Calculations on KCd2Br5 (space group P21/m) with r2SCAN+rVV10 yield a magnetic moment of 0.0 μB per atom. With HSE06 hybrid DFT, we obtain for AgScSe$_{2}$ (space group P2$_{1}$2$_{1}$2$_{1}$, #19) a calculated bandgap of 1.7 eV. With vdW-DF3-opt2, we obtain for ZnAl5 (space group P-3m1) a magnetic moment of 0.0 μB per atom. Calculations on GaLa$_{5}$Te$_{4}$ (space group I4/m, #87) (wavelength: 633, thickness: 10) with DFT (PBEsol) yield a lowest plasma energy E$_{p}$ over electric-field directions of 2.63 eV, an intermediate-to-maximum principal plasma frequency ratio of 0.86, a spectral reflectance at 633 nm of 34 %, a Q$_{LSP}$ (−ε′/ε″) at 633 nm of 0.00, a L* colour parameter of 59 and an a* (CIE 1976 L*a*b*) of 13.